Crystal	Symmetry	Theory	Remark	Result
MgSe (100) on top of CaMoO4 (001)	-	r2SCAN+rVV10 with HSE06 band edges	-	valence band step from CaMoO4 to MgSe 3.44 eV; conduction band step from CaMoO4 to MgSe 1.16 eV
R-3m KHoS2(10-14) on P63mc BeO(10-10)	-	r2SCAN+rVV10	-	work of separation W_sep 1.14 J m-2; minimum distance across the interface d_min 2.23 Å; interfacial dipole energy -0.789 eV
Au2O3 (010) covered by Ga2Se3 (010)	-	r2SCAN+rVV10	-	work of separation W_sep 2.18 J m-2; minimum distance across the interface d_min 1.89 Å; interfacial dipole energy -1.04 eV
InGaN2 (010) [wurtzite (10-10)] covered by GdTaO4 (001)	-	r2SCAN+rVV10	-	work of separation W_sep 1.52 J m-2; minimum distance across the interface d_min 2.13 Å; interfacial dipole energy 0.115 eV
Au/Ge (111) metal-semiconductor junction	-	r²SCAN	-	interface energy 0.503 J m-2
Si (110) covered by Sc2Se3 (001), coincidence cell 2	-	r2SCAN+rVV10	-	work of separation W_sep 1.09 J m-2; minimum distance across the interface d_min 2.40 Å; interfacial dipole energy -0.787 eV
I4/mmm VNi3(112) on Pm-3m YAg(111)	-	r2SCAN+rVV10	-	work of separation W_sep 3.06 J m-2; minimum distance across the interface d_min 2.56 Å; V_CPD 1.67 eV
smithsonite (ZnCO3)	R-3c	r2SCAN+rVV10	-	magnetization M 0.00 μB per atom
SiC (110) [F-43m] on top of La2Hf2O7 (110)	-	r2SCAN+rVV10 with HSE06 band edges	-	valence band step from La2Hf2O7 to SiC 1.35 eV; conduction band step from La2Hf2O7 to SiC -2.33 eV
KNO3 (11-20) on top of CuInS2 (101)	-	r2SCAN+rVV10 with HSE06 band edges	-	valence band step from CuInS2 to KNO3 -3.36 eV; conduction band step from CuInS2 to KNO3 0.506 eV
ZnGa2O4 (100) covered by NaBr (100)	-	r2SCAN+rVV10	-	minimum distance across the interface d_min 2.18 Å
Mo3Si (111) on an InN (10-10) substrate	-	r2SCAN+rVV10 with HSE06 band edges	this method failed a lab check: a barrier's change between two metals on one substrate	ΦBn -0.915 eV; ΦBp 1.60 eV
Mo0.75W0.25Se2 on ZrSe2	-	r2SCAN+rVV10	-	interlayer binding energy per unit area 15.8 meV/Å²; separation between the two sheets 3.46 Å; interface dipole potential step -0.0967 eV
Mg3P2 (110) covered by Ti4O5 (101)	-	r2SCAN+rVV10	-	minimum distance across the interface d_min 2.22 Å; interfacial dipole energy -0.130 eV
Ti5Si4 (001) covered by LaSb (100)	-	r2SCAN+rVV10	-	work of separation W_sep 1.71 J m-2; minimum distance across the interface d_min 2.63 Å; V_CPD 0.381 eV
YGa2 (0001) covered by Cu (111)	-	r2SCAN+rVV10	-	work of separation W_sep 3.03 J m-2; minimum distance across the interface d_min 2.67 Å; V_CPD 1.38 eV
NdNiGe3	Cmmm	r²SCAN	-	r2SCAN resistivity of a square wire of width 8 nm at 300 K 39.5 μΩ-cm
CdTe (110) covered by PtSe2 (0001)	-	r2SCAN+rVV10	this method failed a lab check: work of separation	work of separation W_sep 0.222 J m-2
PtSeTe/HfS2 heterobilayer	-	r2SCAN+rVV10	unreliable, as it has next to no gap	interlayer binding energy per unit area 14.4 meV/Å²; separation between the two sheets 3.54 Å; interface dipole potential step -0.193 eV
PbO/PtSe2 heterobilayer	-	r2SCAN+rVV10 with HSE06 band edges	-	conduction band step from PtSe2 to PbO 1.92 eV
TiN (100) covered by ScNi2 (100)	-	r2SCAN+rVV10	-	work of separation W_sep 2.45 J m-2; minimum distance across the interface d_min 1.89 Å; V_CPD 1.51 eV
MoSi2/ZnSe (110) metal-semiconductor junction	-	r²SCAN	-	interface energy 2.03 J m-2
KDyS2 (0001) covered by LaSn3 (111)	-	r2SCAN+rVV10	this method failed a lab check: work of separation	work of separation W_sep 0.226 J m-2
Im-3m V(100) on Pnma LaAsTe(101)	-	r2SCAN+rVV10	this method failed a lab check: work of separation	work of separation W_sep 2.17 J m-2